formula  space group  functional  result
B$_2$Ca$_3$Pt$_6$Si  R-3m, rhombohedral  DFT-r2SCAN  Pt 5d PDOS per atom integrated over occupied states 9.0; mean energy of the filled platinum 5d states measured from the Fermi level -4.19 eV; Si 3p PDOS per atom integrated over occupied states 3.3; mean energy of the filled silicon 3p states measured from the Fermi level -3.69 eV; B 2p PDOS per atom integrated over occupied states 2.6; mean energy of the filled boron 2p states measured from the Fermi level -5.37 eV
PdPt$_4$Ti$_5$  P4/mmm, tetragonal  DFT-r2SCAN  Ti 3d PDOS per atom integrated over occupied states 2.8; mean energy of the filled titanium 3d states measured from the Fermi level -2.09 eV; Pd 4d PDOS per atom integrated over occupied states 9.2; mean energy of the filled palladium 4d states measured from the Fermi level -3.79 eV; Pt 5d PDOS per atom integrated over occupied states 8.9; mean energy of the filled platinum 5d states measured from the Fermi level -4.21 eV
La$_2$Ni$_3$RuSb$_4$  P-4m2, tetragonal  DFT-r2SCAN  Ru 4d PDOS per atom integrated over occupied states 7.6; mean energy of the filled ruthenium 4d states measured from the Fermi level -2.10 eV; Sb 5s PDOS per atom integrated over occupied states 1.5; mean energy of the filled antimony 5s states measured from the Fermi level -10.07 eV; Sb 5p PDOS per atom integrated over occupied states 3.5; mean energy of the filled antimony 5p states measured from the Fermi level -3.81 eV
HfFeGa2  Pnma  DFT-r2SCAN  Hf 5d PDOS per atom integrated over occupied states 3.1; mean energy of the filled hafnium 5d states measured from the Fermi level -2.30 eV; Fe 3d PDOS per atom integrated over occupied states 6.8; mean energy of the filled iron 3d states measured from the Fermi level -2.36 eV; Ga 4s PDOS per atom integrated over occupied states 1.1; mean energy of the filled gallium 4s states measured from the Fermi level -6.86 eV
RhScSn  P-62m, hexagonal  DFT-r2SCAN  Sc 3d PDOS per atom integrated over occupied states 1.8; mean energy of the filled scandium 3d states measured from the Fermi level -1.98 eV; Rh 4d PDOS per atom integrated over occupied states 8.5; mean energy of the filled rhodium 4d states measured from the Fermi level -2.37 eV; Sn 5s PDOS per atom integrated over occupied states 1.4; mean energy of the filled tin 5s states measured from the Fermi level -7.89 eV
Sc4ZnGa  P21/m  DFT-r2SCAN  Ga 4p PDOS per atom integrated over occupied states 2.9; mean energy of the filled gallium 4p states measured from the Fermi level -2.12 eV
BaCu$_2$EuF$_2$Te$_2$  P4mm, tetragonal  DFT-r2SCAN  F 2p PDOS per atom integrated over occupied states 5.6; VBM-referenced center of mass of the occupied F 2p partial DOS -7.03 eV
Zr6TiRh5  Immm  DFT-r2SCAN  Zr 4d PDOS per atom integrated over occupied states 2.9; mean energy of the filled zirconium 4d states measured from the Fermi level -2.66 eV; Ti 3d PDOS per atom integrated over occupied states 3.0; mean energy of the filled titanium 3d states measured from the Fermi level -1.29 eV; Rh 4d PDOS per atom integrated over occupied states 8.3; mean energy of the filled rhodium 4d states measured from the Fermi level -3.20 eV